Computed values

aqueous cleavage of the Si-H bond of Si-H on the dimer of a nine-atom cage cut from Si(100) and capped with H (a cluster model of silicon) by NH2O⁻, 3 additional explicit water molecules, 1 M etchant, associative mechanism by PBE0-D3(BJ)/SMD//B3LYP-D4 (remark: this method missed its lab check) -> Gibbs free energy barrier at 25 °C (largest rise from the reactants or any preceding minimum) 78.4 kJ/mol, common logarithm of the transition-state theory (TST) rate per bond per second in 1 molar etchant at 25 °C -0.9